{"compound": "RbK7H2Cl2Br4", "space_group": "#8", "method": "GGA-PBEsol", "volume per atom [Å³ per atom]": 31.5}